Computed values

Crystal & Symmetry & System & measured & Functional & Remark & Result \\
\hline
Zn$_{4}$Hg$_{2}$S$_{3}$Se$_{3}$ & #156 & +2% uniaxial strain along [0001] & - & HSE06 hybrid DFT & - & computed minimum direct band gap 1.417 eV; E(ε) − E(0) 2.756 meV per atom; uniaxial stress σ (positive in tension) 1.896 GPa \\
WSe$_{2}$ (tungsten diselenide) & #186 & - & WSe2 (P63/mmc): band gap 1.2 eV (indirect) & HISS & - & computed bandgap 1.63 eV \\
La2NiCuGe2 & P-6m2 & - & - & PET-OMat-S (machine-learned potential) & - & Voigt–Reuss–Hill shear modulus 27.06 GPa; E$_{Hill}$ 72.63 GPa; C11 123.1 GPa; C12 74.86 GPa; C13 56.89 GPa; C33 86.39 GPa \\
RbMgAgTe2 & I-4m2 & - & - & HSE06 hybrid DFT & - & a 4.565 Å; lattice constant c 15.63 Å; mass density 4.820 g cm⁻³; average nearest-neighbor distance 3.068 Å; average distance from Rb to its 8 nearest neighbors 3.898 Å \\
Al$_{6}$GaP$_{4}$As$_{3}$ & #160 & +2% biaxial strain in the (11-20) plane & - & r2SCAN meta-GGA & - & softest optical mode frequency at q = 0 (negative if unstable) 47.35 cm-1 \\
InAgMg$_{2}$Se$_{4}$ & #121 & +1.5% biaxial strain in the (100) plane, other dimensions held & - & r2SCAN meta-GGA & - & average nearest-neighbor distance 2.617 Å; smallest first-neighbour distance of silver 2.696 Å; maximum first-shell bond length around silver 2.696 Å \\
ε-molybdenum trioxide & - & -1.5% uniaxial strain along [001] & unstrained MoO3 (Pnma): band gap 2.9 eV (direct) & HSE06 hybrid DFT & - & computed bandgap 3.36 eV \\
TiNbCo2NiAl & C2/m & - & - & r2SCAN meta-GGA & - & average distance from Ti to its 8 nearest neighbors 2.611 Å; average distance from Nb to its 8 nearest neighbors 2.614 Å \\
Ir2In2B & Immm & at 1.5 GPa & - & WC & - & electronic density of states near the Fermi level (within about 0.2 eV) 0.318 states/eV per atom \\
CsLaS2 & P63/mmc & - & - & r2SCAN meta-GGA & - & CBM effective mass 0.63 m_e \\
NiCo$_{2}$Ge$_{3}$ & #12 & - & - & r2SCAN meta-GGA & doubtful: it relaxed to a cell whose proportions differ from the given one's by over 8% & cell volume per atom 13.1 Å3/atom \\
HfWO4 & Cmmm & - & - & OFR2 & - & cell volume per atom 11.8 Å3/atom \\
CaGeSeO$_{6}$ & #149 & - & - & r2SCAN meta-GGA & - & cell volume per atom 11.6 Å3/atom \\
ordered Cd$_{0.4}$Zn$_{0.6}$Te & #119 & +1.2% shear strain between [100] and [001] & - & SOGGA & - & E(ε) − E(0) 0.340 meV per atom; shear stress component 0.302 GPa \\
YBaNO & #123 & - & - & DFT (PBEsol) & without LO-TO splitting & maximum zone-center phonon frequency (no LO-TO splitting) 383 cm-1 \\
PtZrHfSe$_{6}$ & #156 & - & - & r²SCAN+D3(BJ) & - & softest optical mode frequency at q = 0 (negative if unstable) 19.78 cm-1 \\
Au$_{2}$SrSi$_{2}$ & #139 & on the lattice of SrCu2Si2 & - & HSE06 hybrid DFT & - & electronic density of states near the Fermi level (within about 0.2 eV) 0.216 states/eV per atom \\
ordered Mg$_{0.5}$Zn$_{0.5}$SiSb$_{0.5}$P$_{1.5}$ & #1 & - & - & HSE06 hybrid DFT & - & CBM effective mass 0.29 m_e \\
ordered In$_{0.4}$Ga$_{0.4}$Al$_{0.2}$As$_{0.4}$Sb$_{0.6}$ & #8 & - & - & r²SCAN+rVV10 & - & CBM effective mass 0.04 m_e \\
AlB$_{2}$N$_{3}$ & #156 & at 4.5 GPa & - & PBEsol on HSE06 bands + spin-orbit coupling & - & orientation-averaged electron mobility at 300 K 364.9 cm2/V·s; electron mobility perpendicular to the c axis at 300 K 306.5 cm2/V·s; electron mobility (∥ c, 300 K) 481.6 cm2/V·s; one-third of the trace of the hole mobility tensor at 300 K 40.39 cm2/V·s; in-plane (ab) hole mobility at 300 K 56.23 cm2/V·s; out-of-plane (c-axis) hole mobility at 300 K 8.720 cm2/V·s \\
GaNiMg & #107 & - & - & DFT (PBEsol) & - & mass density 5.885 g cm⁻³; average nearest-neighbor distance 2.531 Å; a 3.075 Å; lattice constant c 9.116 Å; mean bond length between the Ni site and its 4 nearest neighbours 2.441 Å \\
Sc8CuRuRh2 & I4/mmm, No. 139 & - & - & r²SCAN+SOC & - & formation enthalpy -0.50 eV atom⁻¹ \\
ordered Cd$_{0.5}$Hg$_{0.5}$Se$_{0.75}$Te$_{0.25}$ & #156 & - & - & Stillinger-Weber (force field) & - & bulk modulus 49 GPa \\
Pt$_{2}$LaCaAs$_{2}$ & #164 & - & - & HSE06 hybrid DFT & without LO-TO splitting & maximum zone-center phonon frequency (no LO-TO splitting) 217 cm-1 \\